Simulation summary

compound; case; method; remark; Bader charge of the Nb atom (defect charge +2) [e]
B-tantalum pentoxide; Nb incorporated on the Ta sublattice; r²SCAN; this charge state isn't settled; 2.85